Simulation summary

DD-PBE0 on HSE06 geometries predicts that Ni on Hf's site in monoclinic HfO2 (P21/c) (charge +2, spin 1, about C1 symmetry, nucleus: Ni with 6 O at 1.84 to 2.01 Å, part of the defect, 1.94 Å from the atom with the most spin) (remark: transition-metal guests' couplings missed their lab check; a lower, rearranged state exists; the orbital term is left out, and may be large) has a ⁶¹Ni anisotropic hyperfine interaction constant b (A∥ = a + 2b) of 0.76 MHz.
r2SCAN on HSE06 geometries gives a Ni_In center in bixbyite In2O3 (charge -1, spin 1, on the In site with 6 O at a mean 2.18 Å, about S6 symmetry, nucleus: Ni with 6 O at 2.15 Å, part of the defect and with the most spin) (remark: transition-metal guests' couplings missed their lab check; the orbital term is left out, and may be large) a ⁶¹Ni anisotropic hyperfine interaction constant b (A∥ = a + 2b) of 5.18 MHz.
hybrid DFT (HSE06) predicts that a Ni_Zn center in zincite (ZnO) (charge +1, spin 3/2, about C3v symmetry, nucleus: Ni with 4 O at 1.86 to 1.87 Å, part of the defect and with the most spin) (remark: transition-metal guests' couplings missed their lab check; the orbital term is left out, and may be large) has a ⁶¹Ni anisotropic hyperfine interaction constant b (A∥ = a + 2b) of 1.58 MHz.
PBEsol on HSE06 geometries gives Ni on Si's site in 4H-SiC (P63mc) (4H polytype, charge -2, spin 1, on the hexagonal site of Si, about C3v symmetry, nucleus: Ni with 4 C at 2.01 to 2.03 Å, part of the defect and with the most spin) (remark: transition-metal guests' couplings missed their lab check; the orbital term is left out, and may be large) a ⁶¹Ni anisotropic hyperfine interaction constant b (A∥ = a + 2b) of 18.9 MHz.